Calculated properties

GaN with 16.7% cation-site Gd doping in the layered-hexagonal (h-BN-type) phase, layers held planar, Ga40Gd8N48 SQS supercell, one configuration, coherent with wurtzite (0001) at 0% biaxial strain | r²SCAN+rVV10 (remark: not checked against measurements) | a-axis lattice constant 3.290 Å | unit-cell parameter c 5.208 Å